With r²SCAN, we obtain for NaCl (Fm-3m) (stretched along [100], otherwise unconstrained) (remark: past the first instability in r2SCAN) an interatomic distance of the most elongated Na-Cl neighbor pair at 10.6% strain in tension of 3.096 Å, an interatomic distance of the most elongated Na-Cl neighbor pair at 11.2% strain in tension of 3.113 Å, an interatomic distance of the most elongated Na-Cl neighbor pair at 11.9% strain in tension of 3.131 Å, an interatomic distance of the most elongated Na-Cl neighbor pair at 12.5% strain in tension of 3.148 Å, an interatomic distance of the most elongated Na-Cl neighbor pair at 13.1% strain in tension of 3.166 Å and an interatomic distance of the most elongated Na-Cl neighbor pair at 13.8% strain in tension of 3.183 Å.